We ran rev-vdW-DF2 on (CH₃)₃CNH₂_ads on iridium (111) (remark: this method missed its lab check) and found that its adsorption energy (negative if bound) is -1.57 eV and its formation energy (against CH4(g), NH3(g) and H2(g)) is 1.03 eV. We ran HSE on interstitial O in amorphous In-Ga-Zn oxide (In:Ga:Zn = 1:3:6) (at a site where it rests at charge 0 as a peroxide ion, with O bonded to Zn at 2.04 Å, In at 2.27 Å, Zn at 2.34 Å, and O bonded to Zn at 1.99 Å, Zn at 2.12 Å, Fermi level at the conduction band minimum, against ½O2) (remark: a learned potential made the glass; not checked against measurements, and a related check on crystals missed; a single hole may be bound too weakly; one site in one model) and found that its formation energy (charge -1) is 0.13 eV. We ran RPBE//rev-vdW-DF2 on the surface reaction MoO₂Cl_ads → MoO₂_ads + Cl_ads on single-crystal Mo(110) (remark: the saddle is mainly another motion than the bond's breaking) and found that its activation barrier from the adsorbed reactant is 0.13 eV. When Ti in place of one Si atom 0.6 Å below the Co/Si-terminated CoSi(100) surface is calculated with rev-vdW-DF2, the height of Ti above the clean surface's top atoms is -0.56 Å, the displacement of Ti from the lattice site is 0.08 Å, the distance from Ti to the nearest Co is 2.31 Å, the distance from Ti to the nearest Si is 2.69 Å, the Bader charge of Ti is 1.21 e and the largest displacement of a host atom is 0.11 Å. When a Hf_Ga center in zinc blende gallium antimonide is calculated with HSE (remark: this method missed its lab check), the highest stable charge is 1 e. We ran HSE06 ΔSCF on r2SCAN geometries on a Zn atom (with a share of the trapped electrons; neighbours O at 1.91, 2.04 and 2.12 Å; nearest metal In at 2.48 Å; 2.24 Å from the defect) at interstitial H (charge -1; as a hydroxyl; nearest metals Zn at 2.2 Å, Zn at 2.4 Å, In at 2.8 Å, Ga at 2.9 Å and Zn at 3.1 Å) in am-InGaZnO₄ (remark: not checked against measurements; a learned potential made the glass; metals trap two of the electrons, and in HSE06 such forms are almost never as stable as charge +1; includes a lasting rearrangement of the glass; without the cell's charged background, about 0.2 eV higher per unit of positive charge) and found that its core-level Zn 2p binding-energy shift (relative to its element's mean in the defect-free film) is -0.05 eV. We ran rev-vdW-DF2//r2SCAN+rVV10 on bis(ethylcyclopentadienyl)ruthenium adsorbed on SiC (4H polytype, (0001) surface, one H bound to each top Si) (simulation cell cross-section 0.98 nm²) (remark: not checked against measurements; crowded by its periodic images; on the hexagonally stacked one of this polytype's two terraces) and found that its molecular adsorption energy (negative if bound) is -0.63 eV. When the reaction Hf(OiPr)4 → C12H27HfO4* + H* (by C-H scission; Hf(OiPr)4 = tetraisopropoxohafnium) on bare Cu(111) (1.48 nm² cell, gas at 10 Pa) is calculated with transition-state theory on rev-vdW-DF2//r2SCAN+rVV10 (remark: this method missed its lab check on sticking probabilities; with estimated vibrations), the Arrhenius activation energy of the reaction from the adsorbed state (250 °C) is 0.93 eV, the log10 of the rate constant of the reaction from the adsorbed state in s⁻¹ (250 °C) is 2.9, the log10 of the reverse rate constant in s⁻¹ (250 °C) is 9.0 and the log10 of the reaction probability per collision (250 °C) is -3.8.